Calculated properties

[DFT (r2SCAN)] AlSi6P in No. 160: crystal density = 2.30 g/cm^3, E_compound − E_competing phases = 174 meV atom⁻¹
[DFT (r2SCAN)] chalcopyrite-type ZGP: effective mass of electrons = 0.40 m0
[DFT (PBEsol)] MgIrPtAl in No. 216: calculated Eg = 0.00 eV
[r2SCAN+rVV10] MnSn2F6 in Fmm2: crystal density = 5.18 g/cm^3, E_compound − E_competing phases = 55 meV atom⁻¹, cohesion energy = 4.29 eV atom⁻¹
[r2SCAN+rVV10 with independent particles and r2SCAN+rVV10's gap] Cd2ZnTe3 in No. 44: independent-particle electronic dielectric constant = 7.92, spread in the absorption edge across light polarizations = 0.07 eV
[DFT (r2SCAN)] cubic potassium tetrahydroborate in No. 216: dh = 0.0 pC/N, maximum shear-mode piezoelectric charge coefficient = 4.8 pC/N, maximum thickness-shear mode (TSM) coupling k² = 0.5 %
[DFT (PBE)] CsPt2Bi2 in No. 139: net magnetization = 0.00 Bohr magnetons per atom
[DFT (r2SCAN)] LiCaPdH3 in P63/m: formation energy from the elements = -0.47 eV atom⁻¹